Computed values

| Compound | Space group | Functional | Remark | Hole mass (harmonic mean over directions) [m_e] |
|---|---|---|---|---|
| H$_2$Ba$_2$SOI$_2$ | Cm | vdW-DF2 | doubtful | 3.147 |